We ran r²SCAN on substitutional Zr on the Al sublattice at the Σ5 (310)/[001] STGB in θ-CuAl2 (substituting for Al 1.3 Å from the boundary plane, one solute atom per 0.91 nm²) (remark: not checked against measurements) and found that its energy of the segregated solute minus that of the solute on a substitutional site in bulk CuAl2 is -0.28 eV.
When Ni on the Al site at the CSL interface between Al-terminated θ-CuAl2(001) and O-terminated α-quartz SiO2(0001) (one solute atom per 1.08 nm², matched at 3:5 surface cells, rotated by 15°, SiO2 strained by 3.5% and -0.4%) is calculated with GGA-PBEsol (remark: not checked against measurements; an idealized interface, with no sites tried inside the SiO2; the partner has distorted; may depend strongly on the coverage; the solute relaxes over 1 Å off that site), the solute segregation energy to the energetically preferred site from a substitutional site in bulk CuAl2 (negative if bound) is -0.91 eV.
We ran r²SCAN on P substituted on the Cu sublattice at the Al-terminated θ-CuAl2(001) ‖ Ta-terminated WC-type TaN(0001) coincidence interface (substituting on the most open Cu site, one solute atom per 1.08 nm², matched at 3:15 surface cells, rotated by 15°, TaN strained by 0.1% and -3.7%) (remark: not checked against measurements; an idealized interface, with no sites tried inside the TaN) and found that its energy of the segregated solute minus that of the solute on a substitutional site in bulk CuAl2 is -0.90 eV.
When Mg substituting for Cu at the coincidence interface of Al-terminated θ-CuAl2(001) with TiN(001) (one solute atom per 0.72 nm², matched at 1:4 surface cells, rotated by 0°, TiN strained by 0.3% and 0.3%) is calculated with GGA-PBEsol (remark: not checked against measurements; an idealized interface, with no sites tried inside the TiN), the solute segregation energy to the energetically preferred site from a substitutional site in bulk CuAl2 (negative if bound) is 0.13 eV.